{"formula": "MgHgSe2", "sg": "Cm", "xc": "HSE06 hybrid DFT", "theoretical bandgap energy [eV]": 1.48}
{"formula": "Ni3CoLa4O10", "sg": "P-1", "xc": "HISS", "theoretical bandgap energy [eV]": 3.34}
{"formula": "InAuPdLa", "sg": "R3m", "case": "(11-20) facet, 9.4-Å-thick slab", "xc": "HSE06 hybrid DFT", "theoretical bandgap energy [eV]": 0.00}
{"formula": "GaSr2SbP", "sg": "P2_1/m", "case": "(100) facet, 7.0-Å-thick slab", "xc": "HSE06 hybrid DFT", "theoretical bandgap energy [eV]": 0.00}
{"formula": "MgSnN2", "case": "(100) film, about 9 Å thick ({10-10} on the underlying hexagonal axes), with Pb for the outermost Sn", "xc": "MGGAC", "theoretical bandgap energy [eV]": 0.19}
{"formula": "PdSiSe3", "sg": "C2/m", "xc": "rev-vdW-DF2", "theoretical bandgap energy [eV]": 0.79}
{"formula": "AgCo3Ir2", "sg": "P3m1", "case": "(11-20) facet, 5.3-Å-thick slab", "xc": "HSE06 hybrid DFT", "theoretical bandgap energy [eV]": 0.00}
{"formula": "Mo6WNb3", "sg": "P2_1/m", "case": "(010) facet, 4.5-Å-thick slab", "xc": "HSE06 hybrid DFT", "theoretical bandgap energy [eV]": 0.00}